Calculated properties

1. Ga2Pt2MnTi [P-3m1]: r²SCAN ρ × λ (worst axis) 12.1 ×10⁻¹⁶ Ω m², charge-current spin polarization P_j 13 %